Simulation summary

We ran PET-OMAD-S (machine-learned potential) on a neutral V_Mo center (site 2 of 2) in trigonal MoTiSiC3 in P3m1 (48-atom cell, from the pure elements) and found that its formation energy is 3.19 eV.